DFT results

We ran DFT-PBEsol on GaAlAsP in Cm (+3% axial strain in the [100] direction) and found that its electron effective mass is 0.36 electron masses.